DFT results

## GaAlAs2 [Pmm2]
PBEsol results
remark: doubtful
mean electronic relative permittivity: 11.40
long-wavelength refractive index (mean over directions): 3.377

## SrPtNi [Imma]
HSE06 results
density of states within about 0.4 eV of the Fermi level: 0.428 states/eV per atom

## AgCu2VSe4 [P-42m]
r²SCAN+SOC results
remark: doubtful
mean electron mass: 2.02 m_e

## TiMoS2Se2 [P-6m2]
rVV10 results
volume: 20.4 Å³/atom

## Ti3GeO8 [P-4m2], fixed Sn3GeO8 cell
HSE06 results
calculated band gap: 3.49 eV

## RbCd2BO3BrCl [R3]
MACE-MPA-0 (machine-learned potential) results
lowest optical phonon at the zone centre (negative if imaginary): 13.02 cm⁻¹

## Pt2CuZn [Fm-3m]
BEEF-vdW results
energy of formation: -0.37 eV/atom

## Mg2Zr2Al [I4/mmm]
PBEsol results
elastic constant C33: 114.0 GPa
elastic constant C44: 61.05 GPa
Poisson's ratio (Hill average): 0.267
longitudinal speed of sound in a polycrystal: 5.410 km/s
transverse speed of sound in a polycrystal: 3.052 km/s
elastic Debye temperature: 368.5 K